Computed values

We ran DFT-r2SCAN on Y2Cu7 (space group R-3m) and found that its reflectance (λ = 450 nm) is 52 %, its reflectance (λ = 550 nm) is 61 %, its reflectance (λ = 633 nm) is 68 % and its reflectance (λ = 650 nm) is 69 %.

When V4FeRu (space group P4/mmm) is calculated with DFT-r2SCAN, the reflectance (λ = 450 nm) is 60 %, the reflectance (λ = 550 nm) is 60 %, the reflectance (λ = 633 nm) is 59 % and the reflectance (λ = 650 nm) is 59 %.

When LaIrSi (space group P21/c) is calculated with DFT-r2SCAN, the reflectance (λ = 450 nm) is 48 %, the reflectance (λ = 550 nm) is 47 %, the reflectance (λ = 633 nm) is 46 % and the reflectance (λ = 650 nm) is 47 %.

When DyAs (space group Fm-3m) is calculated with DFT-r2SCAN, the reflectance (λ = 450 nm) is 35 %, the reflectance (λ = 550 nm) is 35 %, the reflectance (λ = 633 nm) is 37 % and the reflectance (λ = 650 nm) is 37 %.

When Sr2Cu3AuGe4 (space group P-4m2) is calculated with DFT-r2SCAN, the reflectance (λ = 450 nm) is 27 %, the reflectance (λ = 550 nm) is 57 %, the reflectance (λ = 633 nm) is 66 % and the reflectance (λ = 650 nm) is 68 %.

We ran DFT-r2SCAN on Pd5Au2Ga (space group I4/mmm) and found that its reflectance (λ = 450 nm) is 57 %, its reflectance (λ = 550 nm) is 64 %, its reflectance (λ = 633 nm) is 67 % and its reflectance (λ = 650 nm) is 68 %.

When Ca2Ni3Zn2 (space group C2/m) is calculated with DFT-r2SCAN, the reflectance (λ = 450 nm) is 56 %, the reflectance (λ = 550 nm) is 59 %, the reflectance (λ = 633 nm) is 59 % and the reflectance (λ = 650 nm) is 59 %.

We ran DFT-r2SCAN on Ta5GeB2 (space group I4/mcm) and found that its reflectance (λ = 450 nm) is 47 %, its reflectance (λ = 550 nm) is 49 %, its reflectance (λ = 633 nm) is 52 % and its reflectance (λ = 650 nm) is 53 %.

When Ta5Ge3B (space group P63/mcm) is calculated with DFT-r2SCAN, the reflectance (λ = 450 nm) is 49 %, the reflectance (λ = 550 nm) is 53 %, the reflectance (λ = 633 nm) is 55 % and the reflectance (λ = 650 nm) is 56 %.

We ran DFT-r2SCAN on PaCo2Ir (space group P4/mmm) and found that its reflectance (λ = 450 nm) is 53 %, its reflectance (λ = 550 nm) is 54 %, its reflectance (λ = 633 nm) is 50 % and its reflectance (λ = 650 nm) is 50 %.

We ran DFT-r2SCAN on V6Mo5Ir (space group Immm) and found that its reflectance (λ = 450 nm) is 57 %, its reflectance (λ = 550 nm) is 59 %, its reflectance (λ = 633 nm) is 62 % and its reflectance (λ = 650 nm) is 62 %.

We ran DFT-r2SCAN on Ca2PtGa3 (space group Cm) and found that its reflectance (λ = 450 nm) is 53 %, its reflectance (λ = 550 nm) is 54 %, its reflectance (λ = 633 nm) is 54 % and its reflectance (λ = 650 nm) is 55 %.

When Sc2Co2Si2C (space group C2/m) is calculated with DFT-r2SCAN, the reflectance (λ = 450 nm) is 46 %, the reflectance (λ = 550 nm) is 45 %, the reflectance (λ = 633 nm) is 46 % and the reflectance (λ = 650 nm) is 45 %.

When Ag2Ga5Al4 (space group C2/m) is calculated with DFT-r2SCAN, the reflectance (λ = 450 nm) is 87 %, the reflectance (λ = 550 nm) is 87 %, the reflectance (λ = 633 nm) is 87 % and the reflectance (λ = 650 nm) is 87 %.

When La8SiAs3Te4 (space group R-3m) is calculated with r²SCAN+rVV10, the reflectance (λ = 450 nm) is 31 %, the reflectance (λ = 550 nm) is 29 %, the reflectance (λ = 633 nm) is 23 % and the reflectance (λ = 650 nm) is 23 %.

When Zr5Sn4 (space group P63/mcm) is calculated with DFT-r2SCAN, the reflectance (λ = 450 nm) is 45 %, the reflectance (λ = 550 nm) is 46 %, the reflectance (λ = 633 nm) is 53 % and the reflectance (λ = 650 nm) is 53 %.

When La4C2Se (space group R-3m) is calculated with r²SCAN+rVV10, the reflectance (λ = 450 nm) is 31 %, the reflectance (λ = 550 nm) is 44 %, the reflectance (λ = 633 nm) is 40 % and the reflectance (λ = 650 nm) is 40 %.

When MoZn (space group P21/m) is calculated with DFT-r2SCAN, the reflectance (λ = 450 nm) is 55 %, the reflectance (λ = 550 nm) is 56 %, the reflectance (λ = 633 nm) is 56 % and the reflectance (λ = 650 nm) is 56 %.

We ran DFT-r2SCAN on Ac4AgO7 (space group C2/m) and found that its reflectance (λ = 450 nm) is 12 %, its reflectance (λ = 550 nm) is 14 %, its reflectance (λ = 633 nm) is 12 % and its reflectance (λ = 650 nm) is 12 %.

We ran DFT-r2SCAN on Zr2Ir4GaSi3 (space group P-4m2) and found that its reflectance (λ = 450 nm) is 49 %, its reflectance (λ = 550 nm) is 48 %, its reflectance (λ = 633 nm) is 45 % and its reflectance (λ = 650 nm) is 45 %.

When CaAu6Zn (space group P4/mmm) is calculated with DFT-r2SCAN, the reflectance (λ = 450 nm) is 51 %, the reflectance (λ = 550 nm) is 63 %, the reflectance (λ = 633 nm) is 73 % and the reflectance (λ = 650 nm) is 73 %.

We ran DFT-r2SCAN on Hf4PSe5 (space group C2/m) and found that its reflectance (λ = 450 nm) is 39 %, its reflectance (λ = 550 nm) is 46 %, its reflectance (λ = 633 nm) is 48 % and its reflectance (λ = 650 nm) is 47 %.

We ran DFT-r2SCAN on LiZr5P6 (space group C2/m) and found that its reflectance (λ = 450 nm) is 39 %, its reflectance (λ = 550 nm) is 38 %, its reflectance (λ = 633 nm) is 38 % and its reflectance (λ = 650 nm) is 37 %.

We ran r²SCAN+rVV10 on In2Bi (space group P63/mmc) and found that its reflectance (λ = 450 nm) is 79 %, its reflectance (λ = 550 nm) is 77 %, its reflectance (λ = 633 nm) is 74 % and its reflectance (λ = 650 nm) is 74 %.

When RhPdAgSn (space group F-43m) is calculated with DFT-r2SCAN, the reflectance (λ = 450 nm) is 44 %, the reflectance (λ = 550 nm) is 48 %, the reflectance (λ = 633 nm) is 53 % and the reflectance (λ = 650 nm) is 53 %.

When tantalum diselenide (space group R-3m) is calculated with r²SCAN+rVV10, the reflectance (λ = 450 nm) is 21 %, the reflectance (λ = 550 nm) is 35 %, the reflectance (λ = 633 nm) is 50 % and the reflectance (λ = 650 nm) is 51 %.

When Na2Tl7 (space group P-31m) is calculated with DFT-r2SCAN, the reflectance (λ = 450 nm) is 75 %, the reflectance (λ = 550 nm) is 78 %, the reflectance (λ = 633 nm) is 78 % and the reflectance (λ = 650 nm) is 78 %.

When LaY2Al3 (space group P4/mmm) is calculated with DFT-r2SCAN, the reflectance (λ = 450 nm) is 60 %, the reflectance (λ = 550 nm) is 63 %, the reflectance (λ = 633 nm) is 62 % and the reflectance (λ = 650 nm) is 62 %.

We ran DFT-r2SCAN on MnCoGa2 (space group P4/mmm) and found that its reflectance (λ = 450 nm) is 49 %, its reflectance (λ = 550 nm) is 54 %, its reflectance (λ = 633 nm) is 54 % and its reflectance (λ = 650 nm) is 54 %.

When CaNi (space group R-3m) is calculated with r²SCAN+rVV10, the reflectance (λ = 450 nm) is 48 %, the reflectance (λ = 550 nm) is 42 %, the reflectance (λ = 633 nm) is 43 % and the reflectance (λ = 650 nm) is 44 %.

We ran DFT-r2SCAN on Sc2Cu2In (space group P4/mbm) and found that its reflectance (λ = 450 nm) is 54 %, its reflectance (λ = 550 nm) is 50 %, its reflectance (λ = 633 nm) is 51 % and its reflectance (λ = 650 nm) is 54 %.

When BaIr5Si3 (space group Cmcm) is calculated with DFT-r2SCAN, the reflectance (λ = 450 nm) is 47 %, the reflectance (λ = 550 nm) is 51 %, the reflectance (λ = 633 nm) is 50 % and the reflectance (λ = 650 nm) is 51 %.